CCSD(T)//ωB97X-D3(BJ) run on the gas-phase dissociative ionization e⁻ + BI2 → BI⁺ + I + 2 e⁻ (remark: not checked against measurements) finished: thermochemical threshold at 0 K = 11.23 eV
r2SCAN meta-GGA run on N occupying the oxygen site in a-InGaZnO4 cooled from the melt at 270 K/ps, O site with Ga–O = 1.88 Å, In–O = 2.08, 2.36 Å and Zn–O = 2.28 Å before defect formation (remark: a learned potential made the glass; not checked against measurements, and a related check on crystals missed; one site in one model; includes a lasting rearrangement of the glass) finished: charge-state transition level (-/+) referenced to the VBM = 0.50 eV
r²SCAN-D4//ωB97X-D3(BJ) run on product complex of the gas-phase reaction Hf(CH3O)3Cp + Si(OH)(CH3)(OSiH3)2 → Hf(OSi(CH3)(OSiH3)2)(CH3O)2Cp + CH3OH, singlet; second reactant: a molecular model of a silanol beside a methyl; surface modeled: a low-k organosilicate (remark: not checked against measurements) finished: relative enthalpy at 298 K (vs. separated reactants) = -78.4 kJ/mol
r²SCAN on HSE06 geometries run on diamond cubic Si (Fd-3m), interstitial Pt, charge +1, spin 1/2, about C2h symmetry, nucleus: Si with 4 Si at 2.32 to 2.36 Å, 2.32 Å from the atom with the most spin, mean of 2 alike (remark: probably depends on the cell's size) finished: N↑ − N↓ in the atom's Voronoi cell = 0.006 electrons
PBEsol on r²SCAN+rVV10 geometries run on freestanding HfO2 membrane with (110) faces and 8 cation layers, derived from the monoclinic P21/c polymorph, relaxed in-plane lattice parameters, as-cut surface areas, clean surfaces (remark: not checked against measurements) finished: surface energy γ (mean of both faces) = 1.50 J/m^2, energy with respect to the bulk monoclinic (P21/c) phase = 443.2 meV per cation, magnitude of the vacuum-level offset between the two faces = 0.01 eV
r²SCAN ΔSCF run on amorphous In-Ga-Zn oxide (In:Ga:Zn = 5:1:3), O atom (neighbours Zn at 2.05 Å (which has 4 O), In at 2.15 Å (6 O), In at 2.21 Å (5 O), In at 2.27 Å (6 O); 2.4 Å from the defect) at an O vacancy (charge +2; the missing O was bonded to 4 In; nearest metals In at 2.2 Å, In at 2.4 Å, In at 2.4 Å, In at 2.4 Å and Zn at 3.6 Å) (remark: not checked against measurements; a learned potential made the glass; without the cell's charged background, about 0.2 eV higher per unit of positive charge) finished: ΔBE(O 1s) relative to the O mean in the defect-free film = 0.30 eV
LDA on r²SCAN+rVV10 geometries run on slab model of the tetragonal ZrO2 (100) surface (P42/nmc, free-standing, 8 cation layers), planes indexed in a 3.6 Å × 3.6 Å × 5.2 Å cell, peroxide-type O adatom coverage of 1 per 37 Å² cell on each face (remark: not checked against measurements; it may have no barrier to the lower form; rough, as the bare film leaves this phase; only metastable) finished: peroxide formation energy per added O, referenced to the clean slab and O2 (negative = exothermic) = 0.217 eV
LC-ωPBE-D3(BJ)/SMD//B3LYP-D4 run on splitting of the Si–Si linkage in Si(OH)3-SiH3 (a molecular model of silicon) by the combined action of HF and ethanoic acid in water, 3 additional explicit water molecules, 1 M preassociated etchant, associative pathway (remark: this method missed its lab check) finished: ΔG‡(25 °C, largest rise from reactants or any earlier minimum) = 87.4 kJ/mol, log10 of the pseudo-first-order Eyring rate constant per bond in s⁻¹ at 25 °C and 1 mol/L preassociated etchant = -2.5
B2GP-PLYP-D3(BJ)//ωB97X-D3(BJ) run on dissociative electron attachment to gas-phase Si(SiH3)F producing SiF⁻ and SiH3 (remark: not checked against measurements) finished: thermochemical threshold at 0 K = 1.57 eV
HSE06-D3(BJ)//r²SCAN+rVV10 with a CCSD(T) cluster correction run on amorphous SiO2 bearing 1.4 free OH groups per nm², ligand transfer O* + CCl4 → O-CCl3* + Cl*, which hands Cl to a top Si atom (originally bonded to 4 O), periodic surface cell, 1.45 nm² in area (remark: not checked against measurements; one patch of a glass that a learned potential made; the saddle may be that of another motion; the site is in a strained three-membered ring; the surface is metastable, as it has a lower form) finished: intrinsic activation energy (relative to the adsorbed reactant) = 2.67 eV, ΔETS (relative to the separated reactants) = 2.06 eV, reverse reaction barrier = 3.70 eV, overall barrier (largest rise from any state to a later one) = 2.67 eV
rev-vdW-DF2 run on HCl adsorbate on the clean (111) surface of silver, intact molecule, surface coverage 0.87 nm^-2 (remark: the same calculation in r2SCAN+rVV10 missed its lab check) finished: adsorption energy, negative when adsorption is favourable = -0.18 eV
RPBE run on single vacancy at the (331) surface of face-centered cubic copper, ideal bulk termination (remark: the same calculation in r2SCAN missed its lab check on pure metals' adatoms) finished: activation energy for migration along [-110] = 0.53 eV, activation energy Q for diffusion in the [-110] direction, including formation and migration = 0.77 eV, energy barrier to migration at right angles to [-110] = 1.11 eV, E_act for diffusion across [-110] (formation energy + hopping barrier) = 1.36 eV
PBEsol on HSE06 geometries run on sinoite (Si2N2O), oxygen vacancy defect adjacent to interstitial hydrogen, charge -2, spin 1/2, about C1 symmetry, nucleus: N with 3 Si at 1.68 to 1.89 Å, 1.89 Å from the atom with the most spin finished: a_iso(¹⁴N) = 24.7 MHz, dipolar hyperfine coupling T of ¹⁴N (A∥ = A_iso + 2T) = 1.70 MHz, CQ(¹⁴N) = -1.88 MHz, N↑ − N↓ in the atom's Voronoi cell = 0.048 electrons
harmonic transition-state theory on r²SCAN+rVV10//rev-vdW-DF2 run on surface reaction between MoOCl3* and AlH2* giving AlH2Cl* and MoOCl2* on molybdenum (110) (remark: the same calculation in rev-vdW-DF2 missed its lab check on barriers; only an estimate, as no saddle converged; further bonds break past the saddle) finished: base-10 logarithm of the per-site forward rate constant in s⁻¹ at 200 °C and unit coverages = 0.1, base-10 logarithm of the per-site forward rate constant in s⁻¹ at 300 °C and unit coverages = 2.2, base-10 logarithm of the per-site forward rate constant in s⁻¹ at 400 °C and unit coverages = 3.7, log10 of the reverse rate constant in s⁻¹ at 300 °C, per site at unit coverages = 1.4
r2SCAN meta-GGA run on Σ37 (743)[-111] symmetric tilt grain boundary in CsCl-type IrAl (remark: may depend on the cell's size) finished: largest interstitial site radius, taken to the nearest atomic centre rather than the atom's surface = 2.15 Å
ωB97M-V//ωB97X-D3(BJ) run on pre-reaction complex of the gas-phase oxidative addition NiCl2 + SiH4 → NiH(SiH3)Cl2, multiplicity = 3 (remark: not checked against measurements) finished: relative enthalpy at 298 K (vs. separated reactants) = -25.4 kJ/mol
RPBE//rev-vdW-DF2 run on SiBr2Cl_ads → SiBrCl_ads + Br_ads on silicon-terminated Mo3Si(110) finished: barrier height from the adsorbed reactant to the transition state = 0.24 eV
RPBE//rev-vdW-DF2 run on HCO* dissociation to CO* + H* on the CoSi(100) surface exposing both Co and Si (remark: not checked against measurements) finished: energy change of the surface reaction, each species adsorbed on its own = -0.90 eV
DD-RSH-CAM run on gamma-InSe (R3m), interstitial molybdenum (remark: a lower state may be missing; a charge may not be stable; a further charge may be stable; this method missed its lab check) finished: maximum stable charge state = 3 e
r²SCAN (VASP) run on GaP (F-43m), Al on Ga's site at the coherent twin boundary on (111), ortho-twin, in the 0 charge state (remark: not checked against measurements) finished: E_seg at the site nearest the fault plane, negative for binding = 0.000 eV, minimum segregation energy among sites near the fault, negative if attractive = -0.008 eV
GGA-PBEsol run on polar Pca2₁ phase of HfO2 with 18.8 cat.% Sc and compensating vacancies on 4.69% of O sites, fully relaxed, one Hf26Sc6O61 special quasirandom structure (SQS), single-domain, x_1 along the long axis and x_3 along P, with P referenced to fluorite (remark: not checked against measurements; the polar phase is strongly distorted; a more distorted form of the stress-free polar phase is lower; functionals disagree widely) finished: d33 = 1.7 pm/V, film piezoelectric modulus d33,f under substrate clamping, along c = 1.42 pm/V
PBE0-D3(BJ)//ωB97X-D3(BJ) run on the gas-phase dissociative ionization e⁻ + GaBr3(thf) → GaBr3⁺ + THF + 2 e⁻, thf: tetrahydrofuran (remark: not checked against measurements) finished: thermochemical threshold at 0 K = 11.30 eV
r²SCAN+rVV10 run on anti-aligned SnSe2-on-HfSe2 bilayer in the AbC BaC registry, site letters run upward, cations lowercase and anions uppercase, layers constrained to equal in-plane lattice constants (remark: not checked against measurements) finished: computed energy band gap = 0.82 eV
r2SCAN meta-GGA run on beta-Si3N4 (P63/m), B on Si's site next to B on Si's site, in its lowest form at each charge (remark: the pair may not be bound; not checked against measurements) finished: Ω_rel for q = -2 with EF at the valence-band maximum = -13.2 Å^3, relaxation volume in charge state -2 with the Fermi level at the conduction band minimum = -17.9 Å^3, slope of defect formation energy vs. (001) biaxial tensile strain, charge state -2, Fermi level at VBM = 339 meV/%, dE_f/dε for uniaxial stress ∥ [100] (ε > 0 in tension, q = -2, EF = E_VBM, min. over orientations) = 91 meV/%, maximum strain derivative of the defect formation energy over orientations, uniaxial tension along [100], charge state -2, Fermi level at the VBM = 107 meV/%